Calculated properties

Calculations on N on O's site near the interface of amorphous HfO2 on amorphous InGaZn4O7 (4.0 Å into the amorphous InGaZn4O7 from interface 2, at a site bonded to 1 Ga + 2 Zn, Fermi level at the VBM of amorphous InGaZn4O7, against N2 molecules and O2 molecules) with HSE06 (remark: one site in one model; not checked against measurements) yield a formation energy (q = +3) of -0.46 eV, a formation energy (q = +1) of 2.69 eV and a formation energy (q = 0) of 4.55 eV.